Calculated properties

1. PtNi2CuAl6 [#156], point defect Sn_Al (next to 6 Ni), sublattice concentration 1/18: r2SCAN+rVV10 substitution energy 1.1 eV
2. Al3N2P [#156], point defect Zn_Al (site 3 of 6), sublattice concentration 1/18: GGA-PBE substitution energy 1.1 eV
3. YScAlN3 [#1], point defect Zr_Sc (site 2 of 2), sublattice concentration 1/4: LAK (remark: doubtful: it includes the strain energy of another functional's geometry) substitution energy 0.6 eV
4. LiGaS2 [#122], point defect Br_S, sublattice concentration 1/16: MACE-MPA-0 (machine-learned potential) substitution energy 0.2 eV